Computed values

r2SCAN+rVV10 run on amorphous phosphosilicate with a 1:8 phosphorus-to-silicon atom ratio (represented by Si₃₂P₄O₇₄), reaction P-O + CH3OH → P-OCH3 + H-O of one molecule with one P-O bond, at one 1.58 Å bond picked as typical, with the attacked P bonded to 4 O, and the leaving O to 2 P at an angle of 132° to the bond, in the product (remark: the glass is a bond-switching model) finished: d(P–O) between the attacked and leaving atoms = 3.55 Å, P···O separation of the attacked centre and the guest molecule's O = 1.56 Å, O(molecule)–H(transferred) distance = 3.72 Å, distance between the leaving-group oxygen and the transferring hydrogen = 1.02 Å